When Ni₂CoCr (P4/mmm, #123) (on the lattice of CrCoPt2) is calculated with HSE06, the calculated bandgap is 0.0 eV.
When TiHfSi₂S₈ (I4̄m2, #119) is calculated with TASK, the calculated bandgap is 1.3 eV.
When Mg2ZnCdSe4 (Cm) is calculated with HSE06, the calculated bandgap is 2.6 eV.
In experiments on unstrained AgInTe2 (I-42d), the band gap is 0.95 eV (300 K, thermal gap). When silver indium ditelluride (AgInTe₂) (I4̄2m, #121) (+0.5% biaxial strain in the (110) plane) is calculated with DD-r2SCANH, the calculated bandgap is 1.9 eV.
When ordered Hf₀.₂₅Zr₀.₇₅P (Pm3̄m, #221) is calculated with HSE06, the calculated bandgap is 0.0 eV.
When AlGa₂Pt₂ (P3̄m1, #164) is calculated with HSE06, the calculated bandgap is 0.0 eV.
When InSbSeTe₂ (Cm, #8) is calculated with rVV10, the calculated bandgap is 0.0 eV.
When Nb₂BC (Amm2, #38) is calculated with HSE06, the calculated bandgap is 0.0 eV.
When Cd₅ZnNi₄Pd₂ (I4/mmm, #139) (at 1.5 GPa) is calculated with HSE06, the calculated bandgap is 0.0 eV.
We ran WC on GaAuYMg (F4̄3m, #216) and found that its calculated bandgap is 0.0 eV.
We ran r2SCAN on Al₆AgSr (P4/mmm, #123) and found that its calculated bandgap is 0.0 eV.
We ran HSE06+D3 on seleninyl difluoride (SeOF₂) (P2₁/m, #11) (at 3 GPa) and found that its calculated bandgap is 5.4 eV.
We ran HSE12 on eta-Ti3N2 (R-3m) (at 10 GPa) and found that its calculated bandgap is 0.0 eV.
We ran r2SCAN0 on FrScO2 (I-42d) and found that its calculated bandgap is 5.8 eV.
We ran optB88-vdW on CuAgZnSiSTe3 (P1) (remark: doubtful: the gap is so narrow that the bands may be crossed or inverted) and found that its calculated bandgap is 0.1 eV.
When SrCaPt2Ge6 (Amm2) is calculated with HISS, the calculated bandgap is 0.0 eV.
We ran HSE06 on VTaP2 (P-3m1) (on the lattice of VWP2) and found that its calculated bandgap is 0.0 eV.
When Ag3Al (Pmm2) is calculated with optB88-vdW, the calculated bandgap is 0.0 eV.
When KNa₂PO₄ (I4̄2m, #121) is calculated with vdW-DF3-opt1, the calculated bandgap is 4.3 eV.
When GaBaPO (P3m1, #156) is calculated with GW (G0W0@r2SCAN), the calculated bandgap is 2.7 eV.
We ran HSE06 on Zr₆CN₅ (P3̄m1, #164) (on the lattice of Ti6CN5) and found that its calculated bandgap is 0.0 eV.
When Ni₆VTa (Cmmm, #65) (+3% uniaxial strain along [100], other dimensions held) is calculated with optB88-vdW, the calculated bandgap is 0.0 eV.
When Al₄PtCuTa₄ (Amm2, #38) is calculated with HSE12, the calculated bandgap is 0.0 eV.
When ZnGaScO₄ (R3m, #160) (+1.5% biaxial strain in the (0001) plane) is calculated with HISS, the calculated bandgap is 5.2 eV.